Calculated properties

1. (101) face of alpha-cristobalite SiO₂ carrying 4.9 hydroxyls per square nanometre as single silanols, C atom (in C7H20HfN3; bonded to 2 H, N and C; one of 2 alike) of the adsorbed product of the step O-Hf(NEtMe)3* + MeNH2 → O-Hf(NHMe)(NEtMe)2* + HNEtMe (earlier: Hf(NEtMe)4 binds at O-H and loses NEtMe as HNEtMe), adsorbed at an areal density of 0.61/nm²: r2SCAN ΔSCF on r2SCAN+rVV10 geometries (remark: its lab check passed, but had no case like this; the product may have lower forms) C 1s binding energy (referenced to the vacuum level of the adsorbate-free surface, calibrated to one measured line) 290.63 eV